Computed values

| crystal | system | theory | remark | average phonon-defect relaxation rate 1/τ at 2 THz, mass mismatch only [ns⁻¹] | average phonon-defect relaxation rate 1/τ at 3 THz, mass mismatch only [ns⁻¹] | average phonon-defect relaxation rate 1/τ at 4 THz, mass mismatch only [ns⁻¹] | average phonon-defect relaxation rate 1/τ at 6 THz, mass mismatch only [ns⁻¹] | average phonon-defect relaxation rate 1/τ at 8 THz, mass mismatch only [ns⁻¹] | average phonon-defect relaxation rate 1/τ at 12 THz, mass mismatch only [ns⁻¹] |
|---|---|---|---|---|---|---|---|---|---|
| 4H-SiC | Sn_C center, 4H, C(h) site, q = +1, S = 1/2, n_def = 1×10²⁰ cm⁻³, no phonon-carrier scattering | r2SCAN + T-matrix and Boltzmann transport | this method missed its lab check on dopants that give free carriers; leaves out scattering by the defect's spin or reorientation; rough, as its electronic state depends on the k-points | 1.3 | 11 | 78 | 310 | 79 | 76 |